DFT results

With HSE06, we obtain for Ge5Si in Imm2 a theoretical band gap of 0.96 eV. With HSE06, we obtain for MgSn5 in R32 a theoretical band gap of 0.00 eV. With HSE06, we obtain for InGa3AlSb5 in R3m ((0001) in-plane biaxial strain of +2%) a theoretical band gap of 0.27 eV. With HLE17, we obtain for CsTiO6I in P312 ((0001) in-plane biaxial strain of -2%) a theoretical band gap of 2.44 eV.